{"compound": "(Y, Nb) co-doped monoclinic Hf0.5Zr0.5O2 (P21/c) with 12.5% Y and 12.5% Nb on the cation sites", "system": "zero stress, one Hf12Zr12Y4Nb4O64 special quasirandom structure (SQS)", "method": "r2SCAN+rVV10", "effective CN of Nb": 6.4, "mean interatomic distance from Nb to its bonded neighbors [Å]": 2.041, "effective CN of O": 3.3, "mean interatomic distance from O to its bonded neighbors [Å]": 2.131}
{"compound": "asymmetric Σ3 [1-10] tilt boundary of a (552)/(112) bicrystal of bcc W", "method": "DFT-r2SCAN", "shortest W–W interatomic distance [Å]": 2.49}
{"compound": "splitting of chemisorbed AlH(CH3)2I into adsorbed AlH(CH3)2 and an iodine adatom on Al-terminated Al3Ti(110)", "method": "r2SCAN+rVV10//rev-vdW-DF2", "remark": "the same calculation in rev-vdW-DF2 missed its lab check; a bond is so stretched that an adsorbate may be little more than its pieces; the path may not begin at the reactant's pose", "forward barrier Ea,fwd, referenced to the adsorbed reactant [eV]": 0.09}
{"compound": "ALD surface step Al(N(CH3)2)Cl2* → AlCl2* + N(CH3)2* on the Al/Sc-terminated Al3Sc(111) slab", "method": "harmonic transition-state theory on r2SCAN+rVV10//rev-vdW-DF2", "remark": "the same calculation in rev-vdW-DF2 missed its lab check on barriers", "log10 of the forward rate constant in s⁻¹ at 200 °C": 4.9, "log10 of the forward rate constant in s⁻¹ at 300 °C": 6.4, "log10 of the forward rate constant in s⁻¹ at 400 °C": 7.5, "log10 of the reverse rate constant in s⁻¹ at 300 °C, per site at unit coverages": 8.6, "log10 of the reactive sticking probability at 300 °C": 0.0}
{"compound": "a-InGaZnO (In:Ga:Zn = 10:1:1)", "system": "O atom (bonded to 4 In at 2.11 to 2.57 Å), pristine structure from quench run 1", "method": "r2SCAN with semicore states", "remark": "such values missed their lab check; a learned potential made the glass", "C_Q (e²qQ/h) of ¹⁷O [MHz]": 1.99}
{"compound": "dissociation of gaseous ZnCl(O2CH)⁻ into ZnCl and O2CH⁻", "method": "ωB97M-V//ωB97X-D3(BJ)", "remark": "not checked against measurements", "fragmentation energy at 0 K [eV]": 1.92}
{"compound": "a-Si3N4 surface bearing 4.3 NH2 groups and 4.3 NH groups per nm²", "system": "reaction [C2H3O2]* + Mo(cht)(CO)3 → [C2H3O2]Mo(cht)(CO)2* + CO (Mo(cht)(CO)3 = tricarbonyl(cycloheptatriene)molybdenum) at a full inhibitor layer of acetic acid (bound by AcOH + NH2* → C2H3O2* + NH3; 4.3 per nm²), less one molecule per cell,, 1.16 nm² supercell", "method": "optB88-vdW//r2SCAN+rVV10", "remark": "not checked against measurements; its edge-sharing tetrahedra may be unusually reactive; one patch of a glass that a learned potential made; the separated products may be too high; the slab has a lower form", "overall reaction energy, separated reactants to separated products [eV]": 0.79}
{"compound": "gas-phase reaction e + ZnCl(O2CH) → O2CH⁺ + ZnCl⁻ + e (ion-pair formation, rearranged cation)", "method": "PBE0-D3(BJ)//ωB97X-D3(BJ)", "remark": "not checked against measurements", "0 K thermochemical threshold energy [eV]": 9.79}
{"compound": "α-cristobalite SiO2(101) with 4.9 single silanols per nm²", "system": "reaction O-H* + TiF4 → O-TiF3* + HF (first ligand exchange), 1.63 nm² cell", "method": "r2SCAN+rVV10", "TS bond length of the new H-F bond [Å]": 1.40, "TS bond length of the new Ti-O bond [Å]": 2.01, "TS bond length of the scissile O-H bond [Å]": 1.05, "TS bond length of the scissile Ti-F bond [Å]": 1.91, "lower bound on the magnitude of the TS imaginary frequency [cm-1]": 245}
{"compound": "O_i in the interfacial region of SiO2 on Si(110)", "system": "2.0 Å into the Si from interface 1, bonded to 2 Si at charge 0, Fermi level at the VBM of Si, against O2 molecules", "method": "DFT-HSE06", "remark": "one site in one model; not checked against measurements", "defect formation energy in charge state 0 [eV]": -3.20}
{"compound": "hydroxylated β-Ga2O3(010), with 5.8 terminal OH and 5.8 bridging OH per nm²", "system": "reaction O-H* + O-Sn(NMe2)3* → (O)2Sn(NMe2)2* + HNMe2 (later ligand exchange; following O-H* + Sn(NMe2)4 → O-Sn(NMe2)3* + HNMe2; the grafted Sn is bonded to one O and one OH of the surface), 1.37 nm² cell", "method": "HSE06-D3(BJ)//r2SCAN+rVV10", "remark": "r2SCAN+rVV10 missed its lab check on barriers; a higher saddle may lie on the way", "activation barrier relative to the start of the reaction pathway [eV]": 0.26, "energy barrier of the reverse surface reaction, from adsorbed products [eV]": 0.40, "overall barrier height, largest energy difference between any state and a later, higher one, counting desorption [eV]": 1.52}
{"compound": "CH3NH adsorbed on Al/Rh-terminated RhAl(110)", "method": "rev-vdW-DF2", "remark": "this method missed its lab check", "formation energy taking CH4(g), NH3(g) and H2(g) as reference states [eV]": 0.40}